{"compound": "ZrSi₂", "space_group": "Cmcm", "system": "dissolved Ti, Δμi ≤ 0 and vacancy E_f ≥ 0 as the only bounds on the rich limits, no limits from other compounds", "method": "RPBE on r2SCAN geometries", "remark": "the same calculation in r2SCAN missed its lab check", "equilibrium Ea for Zr-vacancy-assisted diffusion from the ground-state site, Zr-rich [eV]": 8.17, "equilibrium Ea for Zr-vacancy-assisted diffusion from the ground-state site, Si-rich [eV]": 5.96}
{"compound": "ZrB2", "space_group": "P6/mmm", "system": "dissolved Cd, rich limits set by the pure elements or spontaneous vacancies, ignoring other compounds", "method": "RPBE on r2SCAN geometries", "remark": "the same calculation in r2SCAN missed its lab check; may not be converged with the cell's size; this route is in doubt", "equilibrium Ea for Zr-vacancy-assisted diffusion from the ground-state site, Zr-rich [eV]": 10.54, "equilibrium Ea for Zr-vacancy-assisted diffusion from the ground-state site, B-rich [eV]": 6.96}